Relaxed structures from a DFT study of an O vacancy near the interface of SiO2 on Ge(001)

They can include metastable forms and reference structures, such as a clean host or a free molecule. Learned potentials proposed many of the starting structures, and made any amorphous part.

A periodic cell (Ge96H4O70Si30), relaxed in r2SCAN:
200
Lattice="11.3532 0 0 0 11.3532 0 -0.0758 -0.4005 28.642" pbc="T T T"
O 8.005 7.95 0.059
O 11.328 5.673 0.206
O 5.613 11.221 0.35
Ge 10.152 4.356 0.517
Ge 9.829 10.111 0.631
Ge 6.865 6.859 0.852
Ge 3.619 3.662 1.037
Ge 4.477 10.044 1.024
Ge 6.654 1.09 1.1
Ge 1.951 1.839 1.079
Ge 1.089 6.75 1.069
Ge 11.282 2.767 2.114
Ge 8.437 5.407 2.074
Ge 11.146 8.541 2.122
Ge 5.575 8.325 2.33
Ge 8.407 11.232 2.274
Ge 2.812 11.283 2.347
Ge 5.414 2.708 2.387
Ge 2.652 5.445 2.388
Ge 9.769 6.989 3.535
Ge 9.863 1.339 3.597
Ge 7.003 4.113 3.624
Ge 1.295 9.814 3.617
Ge 4.114 6.922 3.7
Ge 7.042 9.751 3.714
Ge 1.213 4.089 3.784
Ge 4.162 1.25 3.879
Ge 8.418 2.705 5.059
Ge 5.594 5.529 5.08
Ge 11.17 5.599 5.072
Ge 8.433 8.33 5.105
Ge 2.69 8.377 5.073
Ge 11.255 11.244 5.052
Ge 2.682 2.683 5.186
Ge 5.624 11.166 5.171
Ge 7.037 1.277 6.532
Ge 4.163 4.12 6.522
Ge 9.794 4.151 6.504
Ge 6.989 6.942 6.524
Ge 1.283 6.966 6.517
Ge 4.131 9.762 6.523
Ge 9.852 9.793 6.49
Ge 1.281 1.258 6.563
Ge 5.585 2.692 7.94
Ge 11.228 2.726 7.921
Ge 2.734 5.544 7.925
Ge 5.562 8.351 7.928
Ge 2.724 11.194 7.949
Ge 8.44 11.2 7.934
Ge 8.394 5.536 7.958
Ge 11.25 8.392 7.955
Ge 9.842 1.292 9.339
Ge 6.984 9.78 9.334
Ge 4.16 1.258 9.356
Ge 1.325 4.111 9.354
Ge 6.996 4.112 9.38
Ge 4.159 6.946 9.36
Ge 9.825 6.956 9.377
Ge 1.315 9.799 9.392
Ge 11.251 -0.093 10.781
Ge 2.743 2.675 10.779
Ge 8.427 2.676 10.77
Ge 5.572 5.528 10.789
Ge 11.27 5.531 10.78
Ge 2.762 8.378 10.771
Ge 8.389 8.387 10.782
Ge 5.577 11.187 10.771
Ge 7.015 1.241 12.175
Ge 1.328 1.279 12.246
Ge 4.177 4.079 12.198
Ge 9.868 4.068 12.189
Ge 1.357 6.967 12.174
Ge 6.974 6.966 12.219
Ge 4.163 9.784 12.225
Ge 9.794 9.86 12.168
Ge 8.43 5.501 13.543
Ge 11.273 8.469 13.486
Ge 5.622 2.637 13.593
Ge 2.773 5.517 13.587
Ge 2.728 -0.177 13.662
Ge 8.381 -0.131 13.682
Ge 11.271 2.683 13.697
Ge 5.545 8.369 13.687
Ge 9.908 6.968 14.81
Ge 4.165 1.257 15.036
Ge 7.06 4.061 14.979
Ge 9.825 1.26 15.138
Ge 1.316 4.203 15.075
Ge 4.113 6.941 15.101
Ge 1.319 9.738 15.09
Ge 6.953 9.781 15.131
Ge 0.35 6.163 16.235
Ge 8.679 8.452 16.249
Ge 3.035 2.994 16.305
Ge 5.482 5.303 16.329
Ge 8.779 3.06 16.402
Ge 2.209 7.843 16.357
Ge 5.53 -0.114 16.531
H 9.863 4.128 16.546
Ge 10.996 10.9 16.48
O 9.932 9.538 16.831
O 4.224 4.183 16.878
O 6.635 0.988 17.371
O 8.269 7.628 17.749
O 6.449 5.667 17.79
O 10.857 6.015 17.808
H 2.514 8.199 17.809
O 4.604 10.429 17.835
O 2.484 2.326 17.863
O 8.374 2.729 18.106
O 5.71 8.081 18.142
O 11.303 -0.009 18.179
Si 6.942 7.064 18.456
Si 7.058 1.94 18.613
O 1.261 4.464 18.776
Si 5.193 9.387 18.935
O 5.886 2.963 19.008
Si 2.273 3.271 19.154
Si 0.184 5.579 19.209
O 8.992 10.57 19.35
Si 10.596 10.741 19.512
O 3.609 4.001 19.663
O 6.446 10.008 19.718
O 0.898 6.879 19.869
O 11.137 9.261 19.871
O 7.336 1.108 19.964
O 4.095 8.906 19.999
O 7.304 7.002 20.056
Si 5.102 3.742 20.161
O 10.471 4.95 20.233
Si 7.673 10.905 20.207
O 1.737 2.387 20.398
O 5.674 5.189 20.507
O 10.903 0.396 20.74
Si 0.559 8.19 20.76
Si 6.945 5.881 21.181
O 9.611 2.645 21.255
O 1.903 8.892 21.333
Si 9.644 4.255 21.425
O 8.144 4.821 21.359
Si 3.449 8.43 21.392
O 3.436 6.804 21.532
O 5.111 2.958 21.582
O 7.886 10.645 21.782
Si 10.506 1.446 21.893
Si 1.694 2.897 21.939
O 1.744 4.547 21.862
O 11.104 7.665 22.074
Si 2.723 5.705 22.5
O 0.427 2.156 22.584
O 4.227 9.152 22.617
O 6.536 6.406 22.67
O 2.931 2.448 22.865
O 10.348 4.566 22.864
Si 4.309 3.288 22.953
O 9.739 0.641 23.071
Si 8.237 0.067 23.154
O 3.931 4.855 23.185
O 7.269 1.342 23.39
O 1.789 6.575 23.5
Si 0.402 7.431 23.546
O 4.949 0.193 23.65
Si 4.399 10.056 23.953
O 5.204 2.773 24.176
O 8.356 5.359 24.227
Si 7.09 6.343 24.2
O 0.682 8.888 24.173
Si 5.917 1.329 24.269
Si 9.95 5.204 24.293
O 7.998 10.388 24.37
O 10.698 6.624 24.458
O 7.581 7.826 24.569
O 2.951 10.233 24.635
O 5.526 9.397 24.923
Si 7.128 9.263 25.135
Si 1.653 9.529 25.279
O 6.117 5.775 25.39
O 10.286 4.312 25.623
O 6.292 1.093 25.834
O 2.196 8.325 26.217
O 0.79 10.582 26.166
O 8.482 2.561 26.364
H 9.553 7.777 26.715
O 7.531 9.317 26.708
Si 9.257 3.913 26.818
Si 6.505 5.068 26.815
Si 6.982 2.133 26.864
O 6.085 3.499 26.875
O 8.14 5.098 27.003
Si 8.613 8.494 27.604
Si 2.427 8.351 27.812
Si 0.796 10.854 27.769
O 1.667 0.836 28.039
O 5.858 5.829 28.091
H 3.915 3.605 28.244
O 3.926 8.823 28.165
O 7.22 1.527 28.322
O 2.072 6.907 28.401
O 1.43 9.495 28.442
O 10.729 -0.312 28.521

A periodic cell (Ge96H4O70Si30, charge +2), relaxed in HSE06:
200
Lattice="11.3532 0 0 0 11.3532 0 -0.0758 -0.4005 28.642" pbc="T T T"
O 5.606 11.262 0.31
O 11.227 5.6 0.465
Ge 9.8 10.121 0.648
Ge 6.876 6.982 0.865
Ge 6.695 1.131 0.994
Ge 3.598 3.72 1.031
Ge 4.471 10.102 1.017
Ge 1.976 1.862 1.081
Ge 1.079 6.791 1.123
Ge 10.194 4.499 1.331
Ge 11.137 8.59 2.154
Ge 5.434 2.739 2.312
Ge 8.272 5.591 2.334
Ge 8.4 11.28 2.27
Ge 0.024 2.657 2.353
Ge 2.668 5.49 2.416
Ge 5.588 8.43 2.36
Ge 2.815 11.313 2.362
Ge 1.304 9.848 3.649
Ge 9.822 1.308 3.709
Ge 6.928 4.093 3.721
Ge 4.143 6.965 3.719
Ge 9.819 7.088 3.662
Ge 7.067 9.814 3.753
Ge 4.202 1.291 3.856
Ge 1.288 4.157 3.893
Ge 8.408 2.729 5.131
Ge 5.568 5.56 5.146
Ge 2.709 8.413 5.095
Ge 11.262 11.242 5.12
Ge 2.747 2.699 5.233
Ge 11.193 5.639 5.156
Ge 8.432 8.404 5.188
Ge 5.632 11.214 5.192
Ge 4.143 9.803 6.543
Ge 1.3 1.289 6.587
Ge 7.03 1.301 6.59
Ge 4.167 4.154 6.598
Ge 9.797 4.184 6.551
Ge 1.313 7.013 6.567
Ge 6.992 6.972 6.564
Ge 9.868 9.826 6.577
Ge 11.244 2.757 7.947
Ge 5.594 2.722 7.996
Ge 2.734 5.577 7.979
Ge 8.401 5.571 7.998
Ge 5.564 8.388 7.954
Ge 11.267 8.416 8.011
Ge 2.734 11.223 7.975
Ge 8.442 11.235 7.99
Ge 4.162 1.282 9.39
Ge 9.856 1.331 9.369
Ge 1.325 4.14 9.393
Ge 7.01 4.143 9.418
Ge 4.169 6.98 9.392
Ge 9.835 6.981 9.418
Ge 1.33 9.833 9.427
Ge 6.986 9.803 9.369
Ge 5.579 -0.144 10.801
Ge 11.258 -0.061 10.801
Ge 2.746 2.7 10.804
Ge 8.438 2.705 10.801
Ge 5.581 5.559 10.812
Ge 11.272 5.555 10.818
Ge 2.772 8.407 10.799
Ge 8.395 8.412 10.809
Ge 7.023 1.261 12.194
Ge 4.191 4.102 12.208
Ge 9.871 4.096 12.221
Ge 1.364 6.995 12.196
Ge 6.979 6.991 12.239
Ge 9.797 9.896 12.18
Ge 1.331 1.305 12.264
Ge 4.168 9.807 12.256
Ge 11.276 8.507 13.49
Ge 5.629 2.656 13.603
Ge 2.79 5.538 13.588
Ge 8.423 5.523 13.563
Ge 2.725 -0.15 13.676
Ge 8.386 -0.11 13.701
Ge 11.272 2.701 13.71
Ge 5.557 8.389 13.704
Ge 9.908 7.001 14.799
Ge 4.172 1.272 15.039
Ge 7.062 4.072 14.996
Ge 9.83 1.281 15.149
Ge 1.337 4.211 15.059
Ge 4.132 6.951 15.106
Ge 1.319 9.766 15.099
Ge 6.969 9.789 15.147
Ge 0.38 6.186 16.162
Ge 3.041 3.005 16.307
Ge 5.475 5.302 16.345
Ge 2.223 7.862 16.332
Ge 8.695 8.464 16.277
Ge 8.781 3.073 16.419
Ge 5.529 -0.111 16.529
Ge 10.995 10.924 16.487
H 9.863 4.145 16.569
O 9.92 9.578 16.841
O 4.21 4.199 16.896
O 6.607 1.007 17.37
O 10.884 6.051 17.727
O 2.455 2.317 17.842
O 6.459 5.67 17.791
O 8.275 7.635 17.772
H 2.497 8.189 17.798
O 4.61 10.415 17.824
O 8.358 2.727 18.112
O 5.718 8.07 18.15
O 11.287 0.032 18.183
Si 6.949 7.059 18.459
Si 7.039 1.944 18.61
O 1.267 4.477 18.734
Si 5.19 9.378 18.924
O 5.883 2.982 19.015
Si 2.224 3.249 19.131
Si 0.158 5.569 19.12
O 8.989 10.588 19.363
Si 10.593 10.74 19.495
O 3.56 3.925 19.703
O 6.436 9.994 19.719
O 11.138 9.249 19.791
O 0.822 6.833 19.885
O 7.3 1.1 19.957
O 10.38 4.875 20.035
O 4.087 8.879 19.98
O 7.295 6.961 20.073
Si 5.068 3.725 20.159
Si 7.654 10.905 20.195
O 1.62 2.393 20.365
O 5.584 5.2 20.515
Si 0.529 8.189 20.706
O 10.928 0.325 20.775
Si 6.918 5.8 21.133
O 9.609 2.571 21.195
Si 9.577 4.174 21.212
O 8.06 4.673 21.22
Si 3.423 8.382 21.346
O 1.885 8.855 21.289
O 3.394 6.758 21.506
O 5.124 2.96 21.588
O 7.862 10.631 21.768
Si 10.5 1.396 21.886
Si 1.644 2.876 21.908
O 1.684 4.523 21.879
O 11.066 7.744 22.049
Si 2.679 5.677 22.481
O 0.379 2.164 22.596
O 10.259 4.655 22.631
O 4.198 9.056 22.599
O 6.649 6.217 22.709
O 2.902 2.407 22.79
Si 4.267 3.256 22.924
O 9.705 0.631 23.072
Si 8.224 0.008 23.151
O 3.874 4.819 23.185
O 7.236 1.251 23.456
O 1.738 6.572 23.465
Si 0.401 7.493 23.487
O 4.916 0.107 23.58
Si 4.399 9.969 23.911
O 5.146 2.708 24.148
Si 10.07 5.203 24.085
Si 5.831 1.25 24.238
O 0.674 8.899 24.197
Si 7.047 6.226 24.257
O 8.039 10.257 24.321
O 8.366 5.119 24.429
O 10.646 6.649 24.352
O 7.604 7.672 24.625
O 2.982 10.172 24.639
O 5.562 9.299 24.842
Si 7.152 9.168 25.103
Si 1.666 9.53 25.293
O 10.299 4.202 25.368
O 6.099 5.653 25.445
O 6.1 1.023 25.83
Si 8.759 4.074 25.83
O 8.201 2.593 25.92
O 2.187 8.329 26.241
O 0.822 10.605 26.167
H 9.681 7.901 26.684
O 7.534 9.256 26.677
Si 6.859 2.085 26.769
Si 6.416 4.996 26.925
O 5.965 3.442 26.956
O 8.086 4.943 26.996
Si 8.656 8.49 27.575
Si 2.385 8.35 27.835
Si 0.775 10.869 27.768
O 1.599 0.873 28.065
O 7.327 1.484 28.171
H 3.804 3.665 28.219
O 5.854 5.772 28.204
O 3.889 8.75 28.248
O 1.934 6.903 28.361
O 10.687 -0.339 28.482
O 8.02 7.358 28.517
O 1.427 9.528 28.456

A periodic cell (Ge96H4O70Si30, charge +1, net moment 1 μB), relaxed in HSE06:
200
Lattice="11.3532 0 0 0 11.3532 0 -0.0758 -0.4005 28.642" pbc="T T T"
O 11.245 5.619 0.334
O 5.623 11.258 0.331
Ge 9.805 10.105 0.676
Ge 10.099 4.35 0.851
Ge 6.897 6.919 0.915
Ge 6.699 1.132 1.022
Ge 4.484 10.096 1.03
Ge 1.926 1.857 1.13
Ge 3.582 3.686 1.059
Ge 1.044 6.735 1.103
Ge 11.144 8.555 2.16
Ge 5.438 2.742 2.337
Ge 11.33 2.77 2.305
Ge 8.393 5.501 2.252
Ge 8.412 11.286 2.289
Ge 2.649 5.475 2.421
Ge 5.598 8.407 2.359
Ge 2.821 11.31 2.371
Ge 9.79 7.057 3.634
Ge 1.306 9.836 3.642
Ge 9.86 1.342 3.677
Ge 6.967 4.12 3.688
Ge 4.132 6.958 3.708
Ge 7.064 9.81 3.753
Ge 4.202 1.288 3.869
Ge 1.275 4.133 3.888
Ge 8.414 2.727 5.108
Ge 5.579 5.558 5.122
Ge 11.188 5.635 5.133
Ge 2.706 8.404 5.092
Ge 11.265 11.248 5.099
Ge 2.746 2.706 5.232
Ge 8.442 8.395 5.169
Ge 5.634 11.21 5.196
Ge 9.8 4.18 6.536
Ge 6.994 6.973 6.549
Ge 4.142 9.795 6.539
Ge 1.305 1.284 6.579
Ge 7.04 1.305 6.578
Ge 4.181 4.152 6.585
Ge 1.304 7.003 6.556
Ge 9.868 9.827 6.557
Ge 11.244 2.753 7.935
Ge 5.566 8.382 7.947
Ge 5.603 2.721 7.987
Ge 2.738 5.573 7.964
Ge 8.402 5.567 7.983
Ge 11.266 8.416 7.998
Ge 2.735 11.218 7.97
Ge 8.447 11.235 7.977
Ge 4.166 1.281 9.38
Ge 9.857 1.329 9.361
Ge 1.327 4.136 9.38
Ge 7.014 4.142 9.411
Ge 4.169 6.976 9.383
Ge 9.835 6.979 9.404
Ge 1.329 9.829 9.42
Ge 6.989 9.803 9.358
Ge 5.581 -0.146 10.793
Ge 11.258 -0.063 10.794
Ge 2.748 2.698 10.795
Ge 8.442 2.705 10.795
Ge 5.582 5.556 10.804
Ge 11.273 5.553 10.805
Ge 2.772 8.404 10.793
Ge 8.396 8.41 10.799
Ge 7.024 1.261 12.187
Ge 4.19 4.099 12.201
Ge 9.874 4.095 12.215
Ge 1.363 6.992 12.188
Ge 6.98 6.991 12.231
Ge 4.169 9.806 12.248
Ge 9.797 9.893 12.173
Ge 1.332 1.304 12.257
Ge 11.274 8.503 13.485
Ge 5.628 2.654 13.598
Ge 2.789 5.537 13.583
Ge 8.424 5.523 13.557
Ge 2.725 -0.152 13.67
Ge 8.386 -0.112 13.694
Ge 11.274 2.701 13.705
Ge 5.556 8.388 13.698
Ge 9.907 6.999 14.799
Ge 4.17 1.271 15.036
Ge 7.061 4.074 14.99
Ge 9.831 1.279 15.143
Ge 1.335 4.21 15.057
Ge 4.132 6.95 15.1
Ge 1.318 9.763 15.093
Ge 6.968 9.788 15.143
Ge 0.379 6.186 16.164
Ge 3.041 3.006 16.304
Ge 5.476 5.302 16.342
Ge 2.223 7.861 16.327
Ge 8.693 8.464 16.276
Ge 8.78 3.071 16.411
Ge 5.526 -0.112 16.527
Ge 10.994 10.921 16.482
H 9.861 4.143 16.567
O 9.914 9.581 16.849
O 4.215 4.195 16.897
O 6.6 1.007 17.377
O 10.887 6.058 17.736
O 2.455 2.324 17.845
O 6.454 5.671 17.796
O 8.271 7.637 17.775
H 2.497 8.186 17.795
O 4.608 10.416 17.828
O 8.357 2.729 18.109
O 11.288 0.031 18.181
O 5.714 8.07 18.159
Si 6.947 7.059 18.463
Si 7.04 1.947 18.61
O 1.261 4.478 18.747
Si 5.189 9.381 18.929
O 5.885 2.986 19.022
Si 2.227 3.255 19.132
Si 0.158 5.578 19.13
O 8.989 10.588 19.366
Si 10.594 10.744 19.494
O 3.563 3.939 19.697
O 6.436 10 19.719
O 11.141 9.255 19.8
O 0.827 6.841 19.895
O 7.306 1.105 19.958
O 4.092 8.885 19.991
O 10.379 4.894 20.05
O 7.293 6.963 20.078
Si 5.068 3.731 20.162
Si 7.655 10.909 20.196
O 1.634 2.393 20.37
O 5.585 5.203 20.526
Si 0.533 8.197 20.716
O 10.925 0.335 20.771
Si 6.917 5.808 21.145
O 9.611 2.582 21.193
Si 9.578 4.185 21.226
O 8.059 4.68 21.23
O 1.889 8.867 21.294
Si 3.427 8.391 21.359
O 3.393 6.767 21.518
O 5.112 2.96 21.588
O 7.862 10.635 21.769
Si 10.496 1.404 21.885
Si 1.645 2.881 21.912
O 1.685 4.527 21.878
O 11.071 7.755 22.058
Si 2.676 5.681 22.488
O 0.378 2.168 22.593
O 10.255 4.656 22.647
O 4.201 9.066 22.609
O 6.648 6.225 22.718
O 2.898 2.413 22.801
Si 4.265 3.259 22.93
O 9.7 0.639 23.067
Si 8.221 0.01 23.155
O 3.873 4.823 23.187
O 7.229 1.25 23.457
O 1.732 6.57 23.471
Si 0.397 7.497 23.501
O 4.907 0.113 23.6
Si 4.402 9.97 23.932
O 5.148 2.713 24.149
Si 10.054 5.209 24.102
O 0.68 8.899 24.211
Si 5.83 1.255 24.252
Si 7.044 6.232 24.271
O 8.044 10.259 24.321
O 8.358 5.124 24.439
O 10.636 6.656 24.354
O 7.609 7.678 24.626
O 2.986 10.155 24.663
O 5.573 9.303 24.849
Si 7.163 9.171 25.118
Si 1.667 9.519 25.324
O 10.294 4.217 25.387
O 6.079 5.672 25.448
O 6.104 1.034 25.839
O 8.2 2.606 25.942
Si 8.76 4.085 25.87
O 0.829 10.601 26.188
O 2.174 8.31 26.265
H 9.659 7.88 26.716
O 7.549 9.268 26.683
Si 6.854 2.099 26.79
O 5.958 3.456 26.948
Si 6.393 5.016 26.936
O 8.063 4.983 26.993
Si 8.645 8.486 27.61
Si 0.776 10.863 27.795
Si 2.396 8.347 27.862
O 1.6 0.861 28.096
O 7.308 1.492 28.187
H 3.804 3.634 28.25
O 5.835 5.778 28.219
O 3.898 8.792 28.229
O 1.994 6.904 28.418
O 10.68 -0.357 28.488
O 7.969 7.378 28.539
O 1.422 9.515 28.473

A periodic cell (Ge96H4O70Si30), relaxed in HSE06:
200
Lattice="11.3532 0 0 0 11.3532 0 -0.0758 -0.4005 28.642" pbc="T T T"
O 7.971 7.993 0.068
O 11.322 5.677 0.228
O 5.601 11.22 0.368
Ge 10.152 4.364 0.529
Ge 9.84 10.11 0.632
Ge 6.865 6.868 0.848
Ge 3.619 3.66 1.042
Ge 4.474 10.041 1.036
Ge 6.648 1.087 1.098
Ge 1.948 1.841 1.083
Ge 1.09 6.753 1.065
Ge 11.279 2.769 2.117
Ge 8.435 5.419 2.075
Ge 11.15 8.541 2.127
Ge 5.574 8.322 2.34
Ge 8.407 11.23 2.268
Ge 2.807 11.282 2.349
Ge 5.412 2.704 2.393
Ge 2.651 5.448 2.387
Ge 9.767 6.994 3.538
Ge 9.857 1.341 3.595
Ge 7 4.117 3.621
Ge 1.291 9.817 3.623
Ge 4.109 6.921 3.706
Ge 7.042 9.752 3.715
Ge 1.21 4.093 3.783
Ge 4.156 1.25 3.882
Ge 8.413 2.707 5.056
Ge 5.59 5.527 5.081
Ge 11.166 5.602 5.072
Ge 8.431 8.332 5.108
Ge 2.686 8.379 5.075
Ge 11.248 11.247 5.052
Ge 2.676 2.686 5.185
Ge 5.62 11.165 5.17
Ge 7.032 1.279 6.529
Ge 4.158 4.119 6.522
Ge 9.79 4.152 6.502
Ge 6.985 6.942 6.523
Ge 1.278 6.966 6.517
Ge 4.128 9.762 6.523
Ge 9.848 9.795 6.492
Ge 1.275 1.259 6.562
Ge 5.579 2.69 7.939
Ge 11.22 2.726 7.92
Ge 2.728 5.543 7.924
Ge 5.556 8.35 7.927
Ge 2.718 11.193 7.946
Ge 8.433 11.2 7.933
Ge 8.388 5.535 7.957
Ge 11.244 8.392 7.955
Ge 9.834 1.292 9.339
Ge 6.976 9.781 9.332
Ge 4.153 1.257 9.353
Ge 1.317 4.11 9.351
Ge 6.988 4.111 9.379
Ge 4.152 6.944 9.359
Ge 9.817 6.955 9.375
Ge 1.308 9.799 9.391
Ge 11.242 -0.095 10.78
Ge 2.735 2.672 10.775
Ge 8.417 2.675 10.77
Ge 5.563 5.526 10.789
Ge 11.261 5.529 10.777
Ge 2.753 8.376 10.768
Ge 8.381 8.386 10.777
Ge 5.567 11.185 10.771
Ge 7.004 1.239 12.176
Ge 1.32 1.278 12.244
Ge 4.168 4.074 12.194
Ge 9.86 4.067 12.187
Ge 1.347 6.963 12.17
Ge 6.965 6.968 12.215
Ge 4.149 9.783 12.223
Ge 9.783 9.857 12.166
Ge 8.42 5.501 13.537
Ge 11.262 8.462 13.481
Ge 5.607 2.632 13.594
Ge 2.761 5.511 13.58
Ge 2.713 -0.18 13.663
Ge 8.371 -0.135 13.68
Ge 11.261 2.681 13.693
Ge 5.532 8.368 13.68
Ge 9.898 6.963 14.809
Ge 4.15 1.251 15.039
Ge 7.047 4.062 14.971
Ge 9.821 1.254 15.131
Ge 1.306 4.197 15.071
Ge 4.103 6.935 15.088
Ge 1.302 9.731 15.085
Ge 6.938 9.778 15.125
Ge 0.342 6.154 16.233
Ge 8.662 8.448 16.241
Ge 3.02 2.988 16.31
Ge 5.466 5.3 16.324
Ge 2.2 7.835 16.342
Ge 8.771 3.058 16.383
Ge 5.523 -0.113 16.536
H 9.858 4.128 16.514
Ge 10.98 10.89 16.479
O 9.887 9.557 16.817
O 4.214 4.175 16.851
O 6.618 0.998 17.366
O 8.246 7.606 17.725
O 6.413 5.675 17.787
O 10.87 6.002 17.811
H 2.51 8.191 17.794
O 4.611 10.431 17.845
O 2.472 2.34 17.872
O 8.364 2.731 18.081
O 11.301 -0.029 18.173
O 5.707 8.089 18.153
Si 6.928 7.059 18.453
Si 7.059 1.94 18.605
O 1.276 4.476 18.8
Si 5.197 9.394 18.947
O 5.896 2.958 19.026
Si 2.287 3.284 19.165
Si 0.192 5.587 19.217
O 9.004 10.56 19.366
Si 10.604 10.745 19.519
O 3.629 4.013 19.649
O 6.452 10.014 19.723
O 7.357 1.104 19.946
O 0.893 6.896 19.869
O 11.148 9.277 19.902
O 7.301 6.994 20.048
O 4.104 8.913 20.014
Si 5.109 3.738 20.172
O 10.489 4.958 20.249
Si 7.681 10.906 20.207
O 1.772 2.399 20.416
O 5.695 5.173 20.533
O 10.911 0.423 20.725
Si 0.569 8.196 20.776
Si 6.961 5.885 21.187
O 9.62 2.661 21.266
O 1.916 8.893 21.341
Si 9.661 4.267 21.438
O 8.168 4.841 21.368
Si 3.459 8.436 21.405
O 5.083 2.951 21.586
O 3.446 6.813 21.557
O 7.885 10.657 21.782
Si 10.515 1.458 21.889
O 1.766 4.551 21.879
Si 1.709 2.905 21.955
O 11.126 7.666 22.091
Si 2.738 5.709 22.521
O 0.435 2.163 22.582
O 4.234 9.164 22.625
O 6.561 6.417 22.674
O 2.928 2.455 22.901
O 10.358 4.571 22.88
Si 4.308 3.29 22.968
O 9.747 0.643 23.058
Si 8.247 0.072 23.152
O 3.943 4.857 23.201
O 7.28 1.344 23.397
O 1.802 6.573 23.519
Si 0.42 7.431 23.563
O 4.957 0.203 23.656
Si 4.409 10.068 23.957
O 5.218 2.776 24.176
O 8.373 5.376 24.237
Si 7.106 6.353 24.204
O 0.699 8.888 24.185
Si 5.928 1.334 24.272
Si 9.963 5.208 24.308
O 8.013 10.39 24.362
O 10.719 6.622 24.474
O 7.586 7.836 24.577
O 2.963 10.244 24.639
O 5.54 9.412 24.921
Si 7.14 9.275 25.133
Si 1.669 9.54 25.284
O 6.135 5.782 25.392
O 10.288 4.312 25.635
O 6.302 1.102 25.834
O 2.217 8.342 26.221
O 0.802 10.591 26.166
O 8.49 2.56 26.386
H 9.533 7.764 26.727
O 7.547 9.341 26.701
Si 9.263 3.913 26.832
Si 6.515 5.07 26.814
Si 6.985 2.14 26.867
O 6.092 3.505 26.869
O 8.146 5.095 27.012
Si 8.608 8.507 27.607
Si 2.429 8.355 27.814
Si 0.802 10.86 27.767
O 1.661 0.844 28.045
O 5.87 5.823 28.093
H 3.917 3.601 28.248
O 3.924 8.803 28.194
O 7.2 1.534 28.325
O 2.049 6.914 28.387
O 1.441 9.507 28.439
O 10.735 -0.322 28.517
